Simulation summary

Compound, Symmetry, System, Theory, Remark, Axial hyperfine parameter b of ⁹¹Zr (defined by A∥ = a + 2b) [MHz]
monoclinic zirconia, "P21/c, No. 14", "substitutional sulfur on the oxygen site, charge +3, spin 1/2, on the O site with 3 Zr at a mean 2.09 Å, about C1 symmetry, nucleus: Zr with 7 O at 2.02 to 2.38 Å, 3.46 Å from the atom with the most spin", PBEsol on HSE06 geometries, this charge is never the stable one; the isotropic part lacks core polarization, -1.99